DFT results

Task: estimate the r2SCAN result for the (40-1) Th3Pd2Si4 surface (C2/m, #12).
Answer: WF 3.6 eV

Task: estimate the r2SCAN result for the (121) TiRh4 surface (I4/m, #87).
Answer: WF 4.8 eV

Task: estimate the r2SCAN result for the (112) surface of PrMn2Ge2 (I4/mmm).
Answer: WF 4.1 eV

Q: What does r2SCAN give for the (20-1) surface of Ni3Ge4 (C2/m) (no spin)?
A: The WF is 4.5 eV.

Task: estimate the r2SCAN result for the (101) surface of SrMgSn (Pnma).
Answer: WF 2.6 eV

Q: What does r2SCAN give for the (211) HfZrRu2 surface (Fm-3m, #225)?
A: The WF is 3.4 eV.

Task: estimate the r2SCAN result for the (103) Sc2AlH2 surface (I4/mmm, #139).
Answer: WF 3.7 eV

Q: What does r2SCAN give for the (01-12) surface of K6PdGe2 (R-3m)?
A: The WF is 2.0 eV.

Q: What does r2SCAN give for the (102) CaPd4P3 surface (P4/mmm, #123)?
A: The WF is 4.1 eV.

Q: What does r2SCAN give for the (210) A15 Mo3Al surface (Pm-3n, #223)?
A: The WF is 4.4 eV.

Task: estimate the r2SCAN result for the (11-20) ZrTi3 surface (P63/mmc, #194).
Answer: WF 3.4 eV

Task: estimate the r2SCAN result for the (100) CaPt2AlSi surface (P4/nmm, #129).
Answer: WF 3.9 eV